We ran ωB97X-D3(BJ) on gaseous GeH3(vinyl)⁺ (doublet, cation of: vinylgermane) and found that its Ge Hirshfeld charge is 0.45 e, its least positive Hirshfeld partial charge on a single terminal hydrogen at the germanium center is -0.01 e, its highest Hirshfeld charge on a terminal H atom bonded to the central Ge is 0.01 e, its vinyl group Hirshfeld charge is 0.55 e, its unpaired spin population on germanium from Hirshfeld analysis is 0.07 and its lowest Hirshfeld spin on a single terminal H at the Ge centre is 0.00. When gaseous Ge(OEt)2⁻ (doublet, anion of: diethoxogermanium) is calculated with ωB97X-D3(BJ), the Ge Hirshfeld charge is -0.17 e, the Hirshfeld charge on each ethoxo ligand is -0.41 e, the unpaired spin population on germanium from Hirshfeld analysis is 0.83 and the Hirshfeld spin population on each ethoxo ligand is 0.08. We ran ωB97X-D3(BJ) on gaseous GeCl3(OSiMe3)⁺ (doublet, cation of: trichloro(trimethylsiloxy)germane) and found that its Ge Hirshfeld charge is 0.52 e, its least positive Hirshfeld charge at a single Cl center is -0.07 e, its most positive Cl net atomic charge by Hirshfeld partitioning is -0.04 e, its Hirshfeld charge on the trimethylsiloxo ligand is 0.64 e, its unpaired spin population on germanium from Hirshfeld analysis is 0.00 and its Hirshfeld spin population on each Cl atom is 0.00. When gaseous GeCl2(OtBu) (name: (tert-butoxo)dichlorogermanium) is calculated with ωB97X-D3(BJ), the Ge Hirshfeld charge is 0.41 e, the least positive Hirshfeld charge at a single Cl center is -0.15 e, the most positive Cl net atomic charge by Hirshfeld partitioning is -0.14 e, the Hirshfeld partial charge of the tert-butoxo ligand is -0.11 e, the unpaired spin population on germanium from Hirshfeld analysis is 0.57 and the lowest integrated spin density on a single Cl atom (Hirshfeld partitioning) is 0.13. We ran ωB97X-D3(BJ) on gaseous GeMe(OMe)3 (name: trimethoxy(methyl)germane) and found that its Ge Hirshfeld charge is 0.58 e, its methyl ligand charge (Hirshfeld) is -0.02 e and its stockholder (Hirshfeld) charge per MeO ligand is -0.19 e. When gaseous GeH2(thf)⁺ (doublet, cation of: dihydrido(tetrahydrofuran)germanium) is calculated with ωB97X-D3(BJ), the Ge Hirshfeld charge is 0.48 e, the Hirshfeld atomic charge of each terminal H bound to the Ge centre is 0.00 e, the Hirshfeld charge on the tetrahydrofuran ligand is 0.53 e, the unpaired spin population on germanium from Hirshfeld analysis is 0.76, the Hirshfeld spin population per terminal H on the central Ge is 0.08 and the Hirshfeld spin population on the tetrahydrofuran ligand is 0.07. We ran ωB97X-D3(BJ) on gaseous GeH(OMe)2 (name: hydridodimethoxogermanium) and found that its Ge Hirshfeld charge is 0.41 e, its Hirshfeld charge of the lone H atom attached to the central Ge atom is -0.04 e, its stockholder (Hirshfeld) charge per MeO ligand is -0.18 e, its unpaired spin population on germanium from Hirshfeld analysis is 0.64, its Hirshfeld spin on the terminal H bound directly to the central Ge is 0.12 and its spin population on each methoxido ligand from Hirshfeld analysis is 0.12. We ran ωB97X-D3(BJ) on gaseous Ge(O)H⁺ (singlet, rearranged, cation of: hydridooxogermanium) and found that its Ge Hirshfeld charge is 0.97 e, its O Hirshfeld charge is -0.24 e and its H Hirshfeld charge is 0.27 e. We ran ωB97X-D3(BJ) on gaseous GeCl3(OH)⁻ (doublet, anion of: trichloro(hydroxy)germane) and found that its Ge Hirshfeld charge is 0.26 e, its least positive Hirshfeld charge at a single Cl center is -0.39 e, its most positive Cl net atomic charge by Hirshfeld partitioning is -0.29 e, its OH group charge (Hirshfeld) is -0.25 e, its unpaired spin population on germanium from Hirshfeld analysis is 0.46 and its lowest integrated spin density on a single Cl atom (Hirshfeld partitioning) is 0.09. When gaseous GeFI2⁺ (singlet, cation of: fluorodiiodogermyl radical) is calculated with ωB97X-D3(BJ), the Ge Hirshfeld charge is 0.58 e, the F Hirshfeld charge is -0.15 e and the Hirshfeld charge on each I atom is 0.28 e. When gaseous Ge(NMe2)4 (name: tetrakis(dimethylamino)germane) is calculated with ωB97X-D3(BJ), the Ge Hirshfeld charge is 0.54 e and the Hirshfeld charge per dimethylamido ligand is -0.13 e. We ran ωB97X-D3(BJ) on gaseous GeOI2 (name: diiodooxogermanium) and found that its Ge Hirshfeld charge is 0.42 e, its O Hirshfeld charge is -0.43 e and its Hirshfeld charge on each I atom is 0.00 e. When gaseous GeH3(OtBu)⁺ (doublet, cation of: (tert-butoxy)germane) is calculated with ωB97X-D3(BJ), the Ge Hirshfeld charge is 0.50 e, the Hirshfeld atomic charge of each terminal H bound to the Ge centre is -0.01 e, the Hirshfeld partial charge of the tert-butoxo ligand is 0.53 e, the unpaired spin population on germanium from Hirshfeld analysis is 0.02, the Hirshfeld spin population per terminal H on the central Ge is 0.01 and the Hirshfeld spin population on the tert-butoxide ligand is 0.96. When gaseous GeCl3(NEt2) (name: trichloro(diethylamino)germane) is calculated with ωB97X-D3(BJ), the Ge Hirshfeld charge is 0.45 e, the least positive Hirshfeld charge at a single Cl center is -0.15 e, the most positive Cl net atomic charge by Hirshfeld partitioning is -0.12 e and the total Hirshfeld charge of the N(C2H5)2 fragment is -0.05 e. When gaseous GeF4(NCMe)⁺ (doublet, in loosely held pieces, cation of: (acetonitrile)tetrafluorogermanium) is calculated with ωB97X-D3(BJ), the Ge Hirshfeld charge is 0.80 e, the least positive Hirshfeld charge at a single F center is -0.15 e, the most positive F net atomic charge by Hirshfeld partitioning is 0.12 e, the unpaired spin population on germanium from Hirshfeld analysis is 0.01, the lowest integrated spin density on a single F atom (Hirshfeld partitioning) is 0.00 and the highest F Hirshfeld spin population is 0.99. We ran ωB97X-D3(BJ) on gaseous GeH2(C2H4)⁻ (doublet, rearranged, anion of: (ethylene)dihydridogermanium) and found that its Ge Hirshfeld charge is -0.28 e and its unpaired spin population on germanium from Hirshfeld analysis is 0.20.